At the r2SCAN+rVV10 level, the reaction Ge-H* + GeCl4 → Ge-Cl* + GeHCl3 on Ge(100)-(2×1), with one H on each dimer atom (1.28 nm² cell) shows a length of the new Ge-Cl bond in the product of 2.19 Å.